First-principles data

1. Ir self-diffusion along the coincidence interface of Ir(111) with O-terminated α-quartz SiO2(0001), matched at 13:4 surface cells, rotated by 13.9°, SiO2 strained by -0.4% and -0.4%: r²SCAN (remark: this method missed its lab check; an idealized interface; metastable, as the host can rebuild around the defect) E_m^vac along [-101] for Ir 2.15 eV, E_m^vac along [1-21] for Ir 2.15 eV, migration energy of the Ir self-interstitial atom (SIA) in the [-101] direction 2.05 eV, migration energy of the Ir self-interstitial atom (SIA) in the [1-21] direction 2.05 eV